At the r2SCAN+rVV10 level, a slab model of the orthorhombic Pca21 HfO$_{2}$ (001) surface (free-standing, 12 cation layers) (polar axis [001], adsorbed species: OH⁻ (positive face) and H⁺ (negative face), 1 each per 26 Å²) (remark: not checked against measurements) shows an interlayer spacing between cation layers 1 and 2 (numbered from the positively polarized surface) of 2.419 Å, an interlayer spacing between cation layers 2 and 3 (numbered from the positively polarized surface) of 2.503 Å, an interlayer spacing between cation layers 3 and 4 (numbered from the positively polarized surface) of 2.505 Å, an interlayer spacing between cation layers 4 and 5 (numbered from the positively polarized surface) of 2.511 Å, an interlayer spacing between cation layers 5 and 6 (numbered from the positively polarized surface) of 2.511 Å and an interlayer spacing between cation layers 6 and 7 (numbered from the positively polarized surface) of 2.512 Å. According to r2SCAN+rVV10, a free-standing (010) film of 6 cation layers cut from polar orthorhombic (Pca21) Hf0.5Zr0.5O2 (polar axis c, Hf and Zr in alternate planes, 2×1 cell, bare) (remark: not checked against measurements) has a cation interlayer distance d_1,2, counted from the surface and averaged over the two sides of the slab of 2.434 Å, a cation interlayer distance d_2,3, counted from the surface and averaged over the two sides of the slab of 2.676 Å and a cation interlayer distance d_3,4, counted from the surface and averaged over the two sides of the slab of 2.355 Å. According to r2SCAN+rVV10, a vacuum-separated ZrO$_{2}$ (011) slab containing 8 cation layers and constructed from the monoclinic structure (space group P21/c) (-3% equibiaxial strain, adsorbate-free) (remark: not checked against measurements) has a cation interlayer distance d_1,2, counted from the surface and averaged over the two sides of the slab of 1.522 Å, a cation interlayer distance d_2,3, counted from the surface and averaged over the two sides of the slab of 2.143 Å, a cation interlayer distance d_3,4, counted from the surface and averaged over the two sides of the slab of 1.649 Å and a cation interlayer distance d_4,5, counted from the surface and averaged over the two sides of the slab of 2.143 Å.